[DFT (r2SCAN)] RbTiO3 [P-1], (001) surface: E_surf = 0.3 J m⁻²
[DFT (r2SCAN)] HfZrSe3S [P3m1], (10-16) face: E_surf = 0.3 J m⁻²
[r²SCAN+rVV10] CaMgSi2O6 diopside, (110) face: E_surf = 1.2 J m⁻²
[DFT (r2SCAN)] AcAsS [Pnma], (001) surface: E_surf = 0.6 J m⁻²
[r²SCAN+rVV10] MgNi3B [Pm-3m], (100) face: E_surf = 2.0 J m⁻²
[DFT (r2SCAN)] beta-AgI [P63mc], (11-20) face (remark: perhaps lowered by a distortion): E_surf = 0.2 J m⁻²
[DFT (r2SCAN)] LaMgCo4 [F-43m], (331) surface: E_surf = 1.2 J m⁻²
[r²SCAN+rVV10] HgXe35 [P-6m2], (11-20) face: E_surf = 0.1 J m⁻²
[DFT (r2SCAN)] La5Al3Ti3O18 [C2/m], (111) face: E_surf = 1.4 J m⁻²
[DFT (r2SCAN)] TiVMo [P3m1], (11-20) face: E_surf = 2.4 J m⁻²
[r²SCAN+U+rVV10] Ni(NO3)2 [R-3], (0001) face: E_surf = 0.1 J m⁻²
[DFT (r2SCAN)] NbPt [P4/mmm], (101) surface: E_surf = 2.3 J m⁻²
[DFT (r2SCAN)] Sc5HfSe8 [Immm], (010) surface: E_surf = 0.5 J m⁻²
[DFT (r2SCAN)] TbCu4Cd [F-43m], (211) face: E_surf = 1.6 J m⁻²
[DFT (r2SCAN)] ZrWMn [Imma], (100) face: E_surf = 2.6 J m⁻²
[r²SCAN+rVV10] CsWS3 [Immm], (101) surface: E_surf = 0.2 J m⁻²
[r²SCAN+rVV10] BiPtO [P4/nmm], (111) face (remark: perhaps lowered by a distortion): E_surf = 0.6 J m⁻²
[DFT (r2SCAN)] RbScAl4CTeSe5 [Cm], (111) surface: E_surf = 0.6 J m⁻²
[DFT (r2SCAN)] Ca4La6IrPd39Al10 [Pmm2], (201) face: E_surf = 1.5 J m⁻²
[DFT (r2SCAN)] AgAsO2F2 [Cmmm], (001) face: E_surf = 0.5 J m⁻²
[DFT (r2SCAN)] MgRh3Ge2 [Pnma], (212) face: E_surf = 1.4 J m⁻²
[DFT (r2SCAN)] Ti4CoBe3 [R-3m], (01-18) surface: E_surf = 2.2 J m⁻²
[DFT (r2SCAN)] YHf6N9 [R-3], (0001) surface: E_surf = 1.1 J m⁻²
[DFT (r2SCAN)] Cd15PbGe8Si8P32 [P2], (10-1) surface: E_surf = 0.7 J m⁻²